- rhombohedral AlGaO$_{3}$ (space group R3c): DD-r2SCANH with spin-orbit coupling DD-r2SCANH minimum direct gap minus fundamental gap 0.08 eV
- tetragonal O$_{2}$Se (space group I4/m): DD-r2SCANH with spin-orbit coupling DD-r2SCANH minimum direct gap minus fundamental gap 0.08 eV
- monoclinic B$_{2}$F$_{4}$ (space group P2$_{1}$/c): DD-r2SCANH DD-r2SCANH minimum direct gap minus fundamental gap 0.02 eV
- Cd7Zn2(OH)Se2S6Cl (space group P21/m): DD-r2SCANH with spin-orbit coupling DD-r2SCANH minimum direct gap minus fundamental gap 0.00 eV
- chalcopyrite CuGaS$_{2}$: DD-r2SCANH with spin-orbit coupling DD-r2SCANH minimum direct gap minus fundamental gap 0.00 eV
- rhombohedral O$_{4}$TiZn$_{2}$ (space group R$\bar{3}$): DD-r2SCANH with spin-orbit coupling DD-r2SCANH minimum direct gap minus fundamental gap 0.00 eV
- monoclinic AgLa$_{2}$O$_{2}$P (space group C2/m): DD-r2SCANH with spin-orbit coupling DD-r2SCANH minimum direct gap minus fundamental gap 0.14 eV
- orthorhombic Cu$_{2}$Li$_{4}$PSb (space group Pmn2$_{1}$): DD-r2SCANH with spin-orbit coupling DD-r2SCANH minimum direct gap minus fundamental gap 0.43 eV
- orthorhombic MoPt$_{2}$S$_{16}$W$_{3}$Zn$_{2}$ (space group Cmm2): DD-r2SCANH with spin-orbit coupling DD-r2SCANH minimum direct gap minus fundamental gap 0.12 eV
- orthorhombic AlBeN$_{4}$PZn (space group Pna2$_{1}$): DD-r2SCANH with spin-orbit coupling DD-r2SCANH minimum direct gap minus fundamental gap 0.00 eV
- rhombohedral Al$_{4}$C$_{7}$Si$_{4}$ (space group R$\bar{3}$m): DD-r2SCANH DD-r2SCANH minimum direct gap minus fundamental gap 0.72 eV
- rhombohedral GeSe (space group R3m): DD-r2SCANH with spin-orbit coupling DD-r2SCANH minimum direct gap minus fundamental gap 0.07 eV
- orthorhombic BaCu$_{2}$Te$_{2}$ (space group Pnma): DD-r2SCANH with spin-orbit coupling DD-r2SCANH minimum direct gap minus fundamental gap 0.00 eV
- NaAgF2 (space group R-3m): DD-r2SCANH with spin-orbit coupling DD-r2SCANH minimum direct gap minus fundamental gap 0.39 eV
- Sb3AsS6 (space group Pmc21): DD-r2SCANH with spin-orbit coupling DD-r2SCANH minimum direct gap minus fundamental gap 0.00 eV